Calculated properties

crystal, case, method, remark, energy of the final state relative to the neutral dangling bond alone and H2 in the gas [eV]
(001) silicon with a SiO2 overlayer, "Si dangling bond (backed by three Si, a centre of the Pb family) near the interface, 0.9 Å into the Si from interface 1, total charge 0, reaction: Si• + H2 → Si-H + H", HSE, "one path at one site in one model; the released atom ends up bonded, not free; the products have a lower arrangement; this method missed its lab check", 0.30
undercoordinated Si atom with two Si neighbours and one O neighbour near the interface of an Al-doped HfO2/SiO2 stack on Si(001), "0.4 Å into the Si from interface 4, the lower (001) face of Si against SiO2, total charge 0, reaction: Si• + H2 → Si-H + H", RPBE, "one path at one site in one model; the released atom ends up bonded, not free; an end point may not be fully relaxed; the same calculation in HSE06 missed its lab check", 0.39